Simulation summary

## SnZr2C MAX phase in P63/mmc
r²SCAN results
ΔHf: -0.88 eV/atom

## double perovskite TaScBa2O6, ion: H, by: interstitial, directions: 1
a search for hops corrected in HSE06 (with a learned potential, which alone relaxed some or all structures) results
hydrogen interstitial migration energy along the most favorable pathway (HSE06): 0.498 eV

## SnZrTe4 in Cmc21, temperature: 300, doping: 20
a constant relaxation time in r2SCAN with spin-orbit coupling results
S (n-type, 10²⁰ cm⁻³, 300 K, constant τ): -126 μV/K
p-type Seebeck coefficient S (CRTA, p = 10²⁰ cm⁻³, T = 300 K): 64 μV/K

## HfC2N4 in Pbcn, aluminum substitutional on hafnium
the study of a defect (r2SCAN, along one configuration coordinate) results
FWHM of the defect emission band at room temperature: 0.61 eV
defect electron-phonon coupling strength (Huang-Rhys S): 10.7

## Pd3Sr2Sb3 in Immm
a search for other structures (r2SCAN+rVV10, from learned potentials' guesses) results
energy above this phase of the most stable alternative polymorph from a structure search: -10 meV per atom

## InZnAsSe in R3m, interstitial hydrogen
r2SCAN+rVV10, against HSE06's band edges results
trap depth of the deepest defect level, relative to the nearest band edge: 0.33 eV
depth of the donor charge transition level from the CBM: 0.33 eV
acceptor level above the VBM: 0.69 eV
H⁺ interstitial formation energy at the valence band edge: 1.33 eV

## Ge6Sb7Te16 in P1, without spin polarization
r2SCAN+rVV10 results
ΔHf: -0.04 eV/atom

## Ga2BaAs2 in P21/c
HSE results
net magnetic moment μ: 0.00 μB per atom

## Nb3C(010) surface in Pmmn
r²SCAN results
remark: on (010), with the saddle 0.98 eV below the gas
DFT-r2SCAN reaction barrier for H2O dissociation starting from the free molecule and clean surface: 0.00 eV

## HgMgSeS in R3m, interstitial lithium
r2SCAN+rVV10 results
volume occupied by a single inserted Li atom: 17.6 Å3
Δμ_tot of the cell upon incorporation of a single Li atom: 0.00 μB

## Y2O4 in C2/m
HSE results
remark: without LO-TO splitting
highest phonon wavenumber at q = 0 (without LO–TO splitting): 989 cm-1

## ScWB4 in Immm
r²SCAN results
bulk modulus K: 271 GPa